formula & symmetry & case & functional & remark & max. long-lived d moment (PM state) [μB] & maximum instantaneous local moment of a d shell [μB] & QP mass enhancement \\
\hline
RhPt2Sn & P4/mmm & - & PBEsol+DMFT & - & 0.130 & 1.204 & 1.110 \\
Nb2GaAl3 & R-3m & on the lattice of Hf2GaAl3 & PBEsol+DMFT & - & 0.153 & 1.772 & 1.116 \\
Y3Fe2Hg & P4/mmm & - & PBEsol+DMFT & not the ground state & 1.198 & 2.024 & 2.137 \\
monoclinic ZrTi$_2$S$_2$Se$_4$ & C2/m, No. 12 & - & PBEsol+DMFT & - & 0.062 & 1.449 & 1.055 \\